Computed values

When a surface Mo atom (bonded to 10 Mo, and to N of the adsorbate; 0.1 Å above the adsorbate-free surface's top heavy atom; one of 4 alike) beside the adsorbed product of the step Ti(NMe2)4 → Ti(NMe2)3* + NMe2* on Mo(110) (clean surface) (coverage 0.89 per nm²) is calculated with r²SCAN ΔSCF on r²SCAN+rVV10 geometries (remark: its lab check passed, but had no case like this; the product may have lower forms), the Mo 3d5/2 binding energy (referenced to the Fermi level, calibrated to one measured line) is 227.76 eV, the molybdenum 3d5/2 core-electron binding energy shift (ΔCEBE) from the same level in the substrate is -0.14 eV, the initial-state part of BE(Mo 3d5/2) − BE(substrate Mo 3d5/2) is -0.03 eV and the relaxation contribution to the Mo 3d5/2 chemical shift with respect to the substrate peak is -0.11 eV. We ran PBEsol ΔSCF on r²SCAN+rVV10 geometries on a Mo atom (bonded to 6 F, and to N of the surface) of intact adsorbed MoF6 on structurally distorted (100)-oriented cubic TaN with a bare surface (coverage 0.65 per nm²) (remark: its lab check passed, but had no case like this; the thin slab distorts; the surface is metastable, as it has a lower form; the slab is probably too thin, so it may be 0.4 eV off; its calibration, in a metal, may not carry over; at best metastable, as a reacted form is lower; less sure for a transition metal in a compound) and found that its Mo 3d5/2 binding energy (referenced to the Fermi level, calibrated to one measured line) is 229.97 eV. We ran r²SCAN ΔSCF on r²SCAN+rVV10 geometries on a Mo atom (in ClMoO2; bonded to 2 O and Cl, and to O of the surface) of the adsorbed product of the step MoO2Cl2 → MoO2Cl* + Cl* on TiO2(101) (anatase, clean surface) (coverage 0.86 per nm²) (remark: its lab check passed, but had no case like this; its calibration, in a metal, may not carry over; the product may have lower forms; less sure, as electrons probably drifted into a level that the hole pulls down; functionals disagree widely; less sure for a transition metal in a compound) and found that its Mo 3d5/2 core ionization energy (relative to the vacuum level of the surface with no adsorbate, calibrated using one experimental peak) is 238.07 eV. We ran HSE06 ΔSCF on r²SCAN+rVV10 geometries on a Mo atom (in F5Mo; bonded to 5 F, and to N of the surface) of the adsorbed product of the step N-H* + MoF6 → N-MoF5* + HF on β-Si3N4(0001) surface with 6.0 NH2 and 6.0 NH groups per nm² (coverage 0.67 per nm²) (remark: its lab check passed, but had no case like this; its calibration, in a metal, may not carry over; the product may have lower forms; less sure, as electrons probably drifted into a level that the hole pulls down; functionals disagree widely; less sure for a transition metal in a compound) and found that its Mo 3d5/2 core ionization energy (relative to the vacuum level of the surface with no adsorbate, calibrated using one experimental peak) is 237.33 eV. When a Mo atom (in ClMoO2; bonded to 2 O and Cl, and to 2 O of the surface) of the adsorbed product of the step O-H* + MoO2Cl2 → O-MoO2Cl* + HCl on hydroxylated wurtzite ZnO(0001), with 5.6 bridging OH per nm² (coverage 0.92 per nm²) is calculated with PBEsol ΔSCF on r²SCAN+rVV10 geometries (remark: its lab check passed, but had no case like this; the slab has an unscreened polarization field; the slab's own field lowers the top's lines by roughly 0.2 eV against the substrate's; its calibration, in a metal, may not carry over; the product may have lower forms; less sure, as electrons probably drifted into a level that the hole pulls down; functionals disagree widely; less sure for a transition metal in a compound), the Mo 3d5/2 core ionization energy (relative to the vacuum level of the surface with no adsorbate, calibrated using one experimental peak) is 234.84 eV. We ran RPBE ΔSCF on r²SCAN+rVV10 geometries on a Mo atom (in C4MoO4; bonded to 4 C, and to 3 Ir of the surface) of reacted Mo(CO)6 (split into C4MoO4 (on Ir) and 2 × CO (on Ir)) on Ir(111) (clean surface) (coverage 0.98 per nm²) (remark: its lab check passed, but had no case like this; its calibration, in a metal, may not carry over; other products may be lower; less sure for a transition metal in a compound) and found that its Mo 3d5/2 binding energy (referenced to the Fermi level, calibrated to one measured line) is 227.53 eV. When a Mo atom (in Cl4Mo; bonded to 4 Cl, and to 5 Co of the surface) of reacted MoCl5 (split into Cl4Mo (on Co) and Cl (on Co)) on bare Co(0001) (coverage 1.19 per nm²) is calculated with r²SCAN ΔSCF on r²SCAN+rVV10 geometries (remark: its lab check passed, but had no case like this; its calibration, in a metal, may not carry over; other products may be lower; about the mean of a spin-split line; less sure for a transition metal in a compound), the Mo 3d5/2 binding energy (referenced to the Fermi level, calibrated to one measured line) is 227.91 eV. When a Mo atom (in ClMoO2; bonded to 2 O and Cl, and to 3 O of the surface) of the adsorbed product of the step O-H* + MoO2Cl2 → O-MoO2Cl* + HCl on GaN(0001) with H2O adsorbed on a quarter of the first-layer Ga atoms and OH on all the others (coverage 0.95 per nm²) is calculated with HSE06 ΔSCF on r²SCAN+rVV10 geometries (remark: its lab check passed, but had no case like this; the slab has an unscreened polarization field; the surface is metastable, as it has a lower form; the slab's own field lowers the top's lines by roughly 0.2 eV against the substrate's; its calibration, in a metal, may not carry over; the product may have lower forms; less sure, as electrons probably drifted into a level that the hole pulls down; functionals disagree widely; less sure for a transition metal in a compound), the Mo 3d5/2 core ionization energy (relative to the vacuum level of the surface with no adsorbate, calibrated using one experimental peak) is 237.57 eV.